Simulation summary

Q: What does DFT-PBE give for YGa2N3 [P-3m1]?
A: The C33 is 369.2 GPa, the C44 is 73.60 GPa, the polycrystalline Poisson's ratio ν (Hill average) is 0.321, the vL (polycrystal) is 6.439 km/s, the transverse wave speed cT in a polycrystalline solid is 3.305 km/s and the Debye temperature from elastic constants is 489.4 K.